compound & space group & system & method & remark & result \\
\hline
Ga2AlB5N8 & Pm & neutral Li interstitial, 32-atom cell & BEEF-vdW & - & M_tot per cell 1.001 Bohr magnetons; largest single-site spin moment (m_max) 0.089 Bohr magnetons \\
RbK2Cu3As2 & R-3m & P substituting for As, 1 in 8 & DFT-r2SCAN & - & a-axis length 5.779 angstrom; lattice parameter c 20.64 angstrom; avg. dopant–NN distance (3 neighbors) 2.233 angstrom; change in average atomic volume -0.662 % \\
VCo3Ni4 & I4/mmm & (100) surface plane, 5.2 Å thick film & DFT-r2SCAN & doubtful & mean nearest-neighbour distance 2.424 angstrom; distance between the top and bottom atomic planes of the slab 3.599 angstrom; separation of the closest pair of atoms 2.394 angstrom \\
Cu2GaAlTe4 & I-4 & In-for-Ga substitution, 1 of 4 replaced & DFT-r2SCAN & - & a-axis length 6.066 angstrom; lattice parameter c 12.06 angstrom; avg. dopant–NN distance (4 neighbors) 2.793 angstrom; change in average atomic volume 1.345 % \\
CaScBi2 & R-3m & (10-10) surface, 12.2 Å film & WC & - & work function 2.87 eV \\
Ti5In2Bi & I4/mmm & (100) surface plane, 10.4 Å thick film & DFT-r2SCAN & - & surface energy σ 1.37 J m⁻² \\
SiGe & P3m1 & As substituting for Ge (site 1 of 3), 1 in 12 & DFT-r2SCAN & - & substitution energy E_sub 0.57 eV \\
LuAuSi & P-6m2 & (11-20) surface, 6.4 Å film & PET-MAD-S 1.6 (machine-learned potential) & doubtful & surface energy σ 1.50 J m⁻² \\